Q: What does r²SCAN give for ordered AlP0.4As0.6 (I-4m2) (remark: without LO-TO splitting)?
A: The ω_max(Γ) is 451 cm^-1.

Q: What does PET-MAD-S 1.6 (machine-learned potential) give for SnPtLa (P-6m2) (-2.4% biaxial strain in the (11-20) plane) (remark: without LO-TO splitting)?
A: The ω_max(Γ) is 177 cm^-1.

Q: What does r²SCAN give for TiVSiC3 (P3m1) (remark: without LO-TO splitting)?
A: The ω_max(Γ) is 791 cm^-1.

Task: estimate the MACE-MPA-0 (machine-learned potential) result for Fe4RuHf (F-43m) (remark: without LO-TO splitting).
Answer: ω_max(Γ) 275 cm^-1

Task: estimate the HSE06+D3 result for GaSCl (P2_1/m) (remark: without LO-TO splitting).
Answer: ω_max(Γ) 441 cm^-1

Q: What does PBEsol give for AuPdSrSi2 (I-4m2) (+1.2% uniaxial strain along [110]) (remark: without LO-TO splitting)?
A: The ω_max(Γ) is 353 cm^-1.

Task: estimate the PBEsol result for TiCdCu2S4 (I-42m) (-1.5% uniaxial strain along [100], other dimensions held) (remark: without LO-TO splitting).
Answer: ω_max(Γ) 422 cm^-1

Q: What does SevenNet-l3i5 (machine-learned potential) give for Au2KPSe4 (I222) (at 1.5 GPa) (remark: doubtful: it relaxed to a cell whose proportions differ from the given one's by over 8%; without LO-TO splitting)?
A: The ω_max(Γ) is 341 cm^-1.